Computed values

Compound, System, Method, Remark, "Energy of the transition state less that on the clean surface, both relative to the gas [eV]"
reaction Ru(C6H6)(chd)* + O* → Ru(cyclo[CH2CHCHCHCHCH])(C6H6)* + OH* on Ru(10-15) precovered with 5.9 O per nm², "1.69 nm² cell, chd: 1,3-cyclohexadiene", rev-vdW-DF2, "this method missed its lab check on clean surfaces' barriers; the barrier may be far too high, as the path may not begin at the reactant's lowest pose; the layer rearranges into a higher form than its reference, and a lower one may exist; the search may have missed a lower arrangement of the layer; the clean surface's cell may differ in width; it binds differently on the clean surface", 1.31
N2H4* → 2 NH2* step on Mo(110) bearing an adlayer of 2.9 (CH3)3CN/nm², 1.75 nm² surface supercell, r²SCAN+rVV10//rev-vdW-DF2, the same calculation in rev-vdW-DF2 missed its lab check on clean surfaces' barriers; the clean surface's cell may differ in width, 0.64